Computed values

Q: What does rVV10 give for triclinic C4H15B11Br6Si (P-1, no. 2)?
A: The calculated energy gap is 3.55 eV.

Task: estimate the MACE-MPA-0 (machine-learned potential) result for trigonal Ga2In4N3As3 (P3m1, no. 156).
Answer: cell volume per atom 20.3 Å³ per atom

Task: estimate the SOGGA11 result for monoclinic Zn4Cu2La3 (C2/m, no. 12).
Answer: density of electronic states g(E) within roughly 0.2 eV on either side of the Fermi level 0.862 states/eV per atom

Task: estimate the BLYP result for tetragonal Lu3O4Br (P4/mmm, no. 123).
Answer: cell volume per atom 17.6 Å³ per atom